Calculated properties

DFT (PBEsol) run on V₄NiGaC₂ (P6̄m2, no. 187) finished: reflectivity at 589 nm = 56.92 %, optical constant n at 589 nm = 3.909, optical constant n at 193 nm = 1.754, imaginary refractive index (193 nm) = 2.756
OFR2 run on VZrCN (P4mm, no. 99), fixed TiZrCN cell finished: reflectivity at 589 nm = 42.64 %, optical constant n at 589 nm = 2.916, imaginary refractive index (589 nm) = 2.236, optical constant n at 193 nm = 2.045, imaginary refractive index (193 nm) = 1.983
DFT (PBEsol) run on MoCu₃ (Pmmn, no. 59) finished: reflectivity at 589 nm = 56.82 %, optical constant n at 589 nm = 3.203, imaginary refractive index (589 nm) = 3.465, optical constant n at 193 nm = 1.530, imaginary refractive index (193 nm) = 1.847
DFT (PBEsol) run on NbCo₃Si₂ (P4/mmm, no. 123) finished: reflectivity at 589 nm = 53.16 %, optical constant n at 589 nm = 3.492, imaginary refractive index (589 nm) = 3.105, optical constant n at 193 nm = 2.229, imaginary refractive index (193 nm) = 2.285
r2SCAN meta-GGA run on TaAu₂Pd (Pmmn, no. 59) finished: reflectivity at 589 nm = 46.99 %, imaginary refractive index (589 nm) = 2.408, optical constant n at 193 nm = 1.501, imaginary refractive index (193 nm) = 2.271
DFT (PBEsol) run on MgAl₂O₄ spinel finished: reflectivity at 589 nm = 7.952 %, optical constant n at 589 nm = 1.786, imaginary refractive index (589 nm) = 0.000, optical constant n at 193 nm = 2.032, imaginary refractive index (193 nm) = 0.209 [experiment: refractive index 1.72 (spinel, visible light)]
r2SCAN meta-GGA run on WHf₃S₄Se₄ (R3m, no. 160) finished: reflectivity at 589 nm = 30.75 %, optical constant n at 589 nm = 3.212, imaginary refractive index (589 nm) = 0.902, optical constant n at 193 nm = 2.247, imaginary refractive index (193 nm) = 1.710
r2SCAN meta-GGA run on Mg₄CoPd₂Ag (R3̄m, no. 166) (remark: not the ground state) finished: reflectivity at 589 nm = 74.06 %, optical constant n at 589 nm = 1.199, imaginary refractive index (589 nm) = 3.696, optical constant n at 193 nm = 0.924, imaginary refractive index (193 nm) = 1.403
DFT (PBEsol) run on Ca₂TiBiO₆ (R3, no. 146), fixed Ca₂SnBiO₆ cell finished: reflectivity at 589 nm = 11.80 %, optical constant n at 589 nm = 1.864, imaginary refractive index (589 nm) = 0.501, optical constant n at 193 nm = 1.765, imaginary refractive index (193 nm) = 1.289
DFT (PBEsol) run on Zr₂S₃ (C2/m, no. 12), under uniaxial strain of -2.25% in the [100] direction, other dimensions fixed finished: reflectivity at 589 nm = 30.95 %, optical constant n at 589 nm = 1.899, imaginary refractive index (589 nm) = 1.611, optical constant n at 193 nm = 2.265, imaginary refractive index (193 nm) = 2.016
r2SCAN+D4 run on As₂SSe₂ (C2/m, no. 12), 2 GPa finished: reflectivity at 589 nm = 49.87 %, optical constant n at 589 nm = 4.973, optical constant n at 193 nm = 1.200, imaginary refractive index (193 nm) = 2.046 [experiment: As2SSe2 (amorphous) at ambient pressure: refractive index 2.7 (at 1550 nm)]
DFT (PBEsol) run on Au₂Cu (Fmmm, no. 69), ordered I4mm structure (remark: doubtful: two programs disagree under PBEsol) finished: reflectivity at 589 nm = 63.45 %, optical constant n at 589 nm = 1.389, optical constant n at 193 nm = 1.475
DFT (PBEsol) run on ordered Sc₂Al₀.₅In₀.₅Si₂ (P4/m, no. 83) finished: reflectivity at 589 nm = 52.96 %, optical constant n at 589 nm = 3.963, imaginary refractive index (589 nm) = 3.011, optical constant n at 193 nm = 1.427, imaginary refractive index (193 nm) = 2.657
WC run on ordered Sc₂Sn₀.₅Ge₀.₅Se (P2/m, no. 10) finished: reflectivity at 589 nm = 46.06 %, optical constant n at 589 nm = 2.925, imaginary refractive index (589 nm) = 2.507, optical constant n at 193 nm = 1.473, imaginary refractive index (193 nm) = 1.771
DFT (PBEsol) run on Cu₃S₂Se (P4̄m2, no. 115) finished: reflectivity at 589 nm = 83.26 %, optical constant n at 589 nm = 0.241, imaginary refractive index (589 nm) = 2.051, optical constant n at 193 nm = 1.846, imaginary refractive index (193 nm) = 1.703
DD-PBE0 run on YLuC₃N₆ (Cm, no. 8), fixed YScC₃N₆ cell finished: reflectivity at 589 nm = 12.72 %, optical constant n at 589 nm = 2.109, imaginary refractive index (589 nm) = 0.000, optical constant n at 193 nm = 2.906, imaginary refractive index (193 nm) = 0.966
r2SCAN meta-GGA run on TaNbRh6 (P4/mmm), -4.5% biaxial strain in the (001) plane, other dimensions held finished: reflectivity at 589 nm = 61.41 %, optical constant n at 589 nm = 5.336, imaginary refractive index (589 nm) = 3.895, optical constant n at 193 nm = 0.854, imaginary refractive index (193 nm) = 2.829
B3LYP run on ordered Cd₀.₂Hg₀.₆Mg₀.₂Se (Imm2, no. 44), 1.5 GPa finished: reflectivity at 589 nm = 24.08 %, optical constant n at 589 nm = 2.826, optical constant n at 193 nm = 2.391, imaginary refractive index (193 nm) = 1.472
r2SCAN+rVV10 run on MgBi₂O₆ (P4₂/mnm, no. 136), +2% biaxial strain parallel to (001) finished: reflectivity at 589 nm = 20.00 %, optical constant n at 589 nm = 2.519, imaginary refractive index (589 nm) = 0.460, optical constant n at 193 nm = 1.779, imaginary refractive index (193 nm) = 0.638
HSE06+BSE run on LuSbO4 (I41/amd) finished: reflectivity at 589 nm = 11.59 %, optical constant n at 589 nm = 2.032
DFT (PBEsol) run on NbRh2Zn (I4/mmm), +3.6% shear strain between [001] and [110] finished: reflectivity at 589 nm = 56.86 %, optical constant n at 589 nm = 4.792, imaginary refractive index (589 nm) = 3.300, optical constant n at 193 nm = 1.012, imaginary refractive index (193 nm) = 2.383
DFT (PBEsol) run on PdNi₂B (Cmcm, no. 63), -1% biaxial strain parallel to (001) finished: reflectivity at 589 nm = 63.48 %, optical constant n at 589 nm = 2.198, imaginary refractive index (589 nm) = 3.721, optical constant n at 193 nm = 1.548, imaginary refractive index (193 nm) = 1.784
r2SCAN meta-GGA run on CrMn₃Ni₂ (Amm2, no. 38), +1.6% biaxial strain parallel to (001) finished: reflectivity at 589 nm = 71.72 %, optical constant n at 589 nm = 3.844, imaginary refractive index (589 nm) = 5.559, optical constant n at 193 nm = 0.870, imaginary refractive index (193 nm) = 2.158
OFR2 run on BaIrPb (P4/nmm, no. 129) finished: reflectivity at 589 nm = 50.87 %, optical constant n at 589 nm = 2.472, imaginary refractive index (589 nm) = 2.841, optical constant n at 193 nm = 1.180, imaginary refractive index (193 nm) = 1.944